Compound & Case & Theory & Remark & net Rh deposition per ALD cycle at 300 °C [atoms/nm²] \\
\hline
rhodium thermal ALD on Rh(100), metal precursor [RhCl(PF₃)₂]2, co-reactant CH₃OH & doses: 10 Pa for 2 s then 100 Pa for 10 s, with 5 s purges & a mean-field microkinetic model on optB88-vdW//rev-vdW-DF2 (worse than guessing on published processes) & this model missed its lab check; self-limited growth; not yet steady & 2.8 \\